* SrCuO₂ (Cmcm, no. 63): r2SCAN+U+rVV10 density 5.40 g/cm³, energy above competing phases -1 meV/atom [expt.: density = 5.32 g/cm³ (single crystal, X-ray density)]
* Ba₂CoNi₄Si₄ (C2/m, no. 12): r2SCAN density 5.63 g/cm³, energy above competing phases 25 meV/atom, cohesive energy 4.69 eV/atom, states at Fermi level 0.40 per eV per atom
* SrMoF₆ (C2/m, no. 12): r2SCAN+U density 3.04 g/cm³, energy above competing phases 13 meV/atom
* RuGa2 (Fddd): r2SCAN density 9.50 g/cm³, energy above competing phases -64 meV/atom, cohesive energy 4.42 eV/atom
* NiZnAl₄ (I4/mcm, no. 140): r2SCAN density 4.27 g/cm³, energy above competing phases 30 meV/atom, cohesive energy 3.66 eV/atom, states at Fermi level 0.30 per eV per atom
* Ag₂MgSiSe₃S (Cm, no. 8): r2SCAN density 4.60 g/cm³, energy above competing phases 54 meV/atom, cohesive energy 3.47 eV/atom
* CdAlSbSe (R3m): r2SCAN density 4.87 g/cm³, energy above competing phases -27 meV/atom, cohesive energy 2.98 eV/atom
* LiCu₂O₂ (Pnma, no. 62): r2SCAN density 5.51 g/cm³, energy above competing phases -15 meV/atom, cohesive energy 4.11 eV/atom
* LaRh₃B₂ (P6/mmm, no. 191): r2SCAN density 9.52 g/cm³, energy above competing phases 20 meV/atom, cohesive energy 6.16 eV/atom, states at Fermi level 0.49 per eV per atom
* BaIn2Te4 (Cccm): r2SCAN+rVV10 density 5.51 g/cm³, energy above competing phases -56 meV/atom, cohesive energy 3.46 eV/atom
* CaFeSi2O6 (C2/c): r2SCAN+U density 3.64 g/cm³, energy above competing phases -8 meV/atom [expt.: density = 3.62 g/cm³ (hedenbergite, monoclinic)]
* A15 trivanadium silicide: r2SCAN density 5.87 g/cm³, energy above competing phases -38 meV/atom, cohesive energy 5.18 eV/atom, states at Fermi level 1.21 per eV per atom [expt.: density = 5.7 g/cm³ (A15)]
* Ni₅Al₃ (Cmmm, no. 65): r2SCAN density 6.85 g/cm³, energy above competing phases -4 meV/atom, cohesive energy 4.81 eV/atom, states at Fermi level 0.48 per eV per atom [expt.: density = 6.7 g/cm³]
* Th4Ge3N2 (I4/mmm): r2SCAN density 9.44 g/cm³, cohesive energy 6.12 eV/atom, states at Fermi level 0.56 per eV per atom
* CaY₂Se₄ (P2/m, no. 10): r2SCAN density 4.45 g/cm³, energy above competing phases 14 meV/atom, cohesive energy 5.14 eV/atom [expt.: CaY2Se4 (Yb3Se4 type): density = 4.47 g/cm³ (X-ray)]
* Ba₃Si₄P₆ (P2₁/m, no. 11): r2SCAN density 3.72 g/cm³, energy above competing phases -2 meV/atom, cohesive energy 4.29 eV/atom
* MnCo₃B₄ (Pm, no. 6): r2SCAN density 7.30 g/cm³, energy above competing phases 56 meV/atom, cohesive energy 5.55 eV/atom, states at Fermi level 0.44 per eV per atom
* Ga₄Al₂O₉ (P1̄, no. 2): r2SCAN density 5.25 g/cm³, energy above competing phases 4 meV/atom, cohesive energy 5.43 eV/atom
* zinc telluride: r2SCAN+rVV10 density 5.70 g/cm³, energy above competing phases -363 meV/atom, cohesive energy 2.63 eV/atom [expt.: density = 5.64 g/cm³ (zincblende), cohesive energy = 2.25 eV per atom (298 K)]
* ZnInGaS₄ (I4̄, no. 82): r2SCAN density 3.94 g/cm³, energy above competing phases 3 meV/atom, cohesive energy 3.50 eV/atom
* EuNiIn4 (Cmcm): r2SCAN density 8.17 g/cm³, energy above competing phases -8 meV/atom, cohesive energy 3.17 eV/atom, states at Fermi level 0.39 per eV per atom
* CaCTeO₅ (Pbca, no. 61): r2SCAN density 4.20 g/cm³, energy above competing phases -16 meV/atom, cohesive energy 5.20 eV/atom [expt.: density = 4.171 g/cm³ (mroseite, X-ray density)]
* CoCu₈ (I4/mmm, no. 139): r2SCAN density 9.12 g/cm³, energy above competing phases 58 meV/atom, cohesive energy 3.93 eV/atom, states at Fermi level 0.33 per eV per atom
* Ti₃MoRh₂ (P4/mmm, no. 123): r2SCAN density 8.20 g/cm³, cohesive energy 5.74 eV/atom, states at Fermi level 0.622 per eV per atom
* LiSnF5 (C2/c): r2SCAN density 3.77 g/cm³, energy above competing phases 36 meV/atom, cohesive energy 4.14 eV/atom
* CaCu2Zn9 (I41/amd): HSEsol density 6.92 g/cm³
* A15 niobium stannide (Pm3̄n, no. 223): r2SCAN density 8.84 g/cm³, energy above competing phases -69 meV/atom, cohesive energy 5.87 eV/atom, states at Fermi level 1.38 per eV per atom [expt.: density = 8.95 g/cm³ (Cr3Si type)]
* Ru₃IrO₈ (Immm, no. 71): r2SCAN density 8.22 g/cm³, energy above competing phases 0 meV/atom, cohesive energy 5.20 eV/atom, states at Fermi level 0.39 per eV per atom
* BaNi₂Sb₄ (Fddd, no. 70): r2SCAN density 6.41 g/cm³, energy above competing phases 155 meV/atom, cohesive energy 3.45 eV/atom, states at Fermi level 0.50 per eV per atom
* ordered ZnSe₀.₂S₀.₈ (P3m1, no. 156): r2SCAN density 4.39 g/cm³, energy above competing phases 11 meV/atom, cohesive energy 3.12 eV/atom
* Y₄Zr₃O₁₂ (P1̄, no. 2): r2SCAN density 5.41 g/cm³, energy above competing phases -13 meV/atom, cohesive energy 7.40 eV/atom
* PdSeI (P4₂/mmc, no. 131): r2SCAN+rVV10 density 6.53 g/cm³, energy above competing phases -6 meV/atom, cohesive energy 3.15 eV/atom, states at Fermi level 0.28 per eV per atom